[GGA-PBE] FeNiB2 (No. 38): mean density of states in a window of roughly ±0.4 eV centred on E_F = 0.413 states/eV per atom, spin polarization near the Fermi level = -1.52 %, maximum atom-resolved spin moment = 1.107 Bohr magnetons
[PET-OMAD-S (machine-learned potential)] TiMoSiGe (No. 156), 3/3 SL: volume per atom = 15.2 Å3/atom
[PET-OMAD-S+D3(BJ) (machine-learned potential)] LiGaSe2 (P-3m1): modulus of rigidity (Hill average) = 24.78 GPa, Young's modulus E in the Hill approximation = 64.57 GPa, elastic stiffness constant C11 = 113.5 GPa, elastic stiffness constant C12 = 52.39 GPa, elastic stiffness constant C13 = 26.56 GPa, elastic stiffness constant C33 = 74.03 GPa
[PBE+D3] K2TlInO2Se2 (No. 25), 2/2 SL: mean density of states in a window of roughly ±0.4 eV centred on E_F = 0.218 states/eV per atom